DFT results

Q: What does r2SCAN+rVV10 give for interstitial Co in monoclinic As2Se3 (P21/c) (remark: this charge state isn't settled)?
A: The d$_{min}$(Co–Se), q = +2 is 2.43 Å.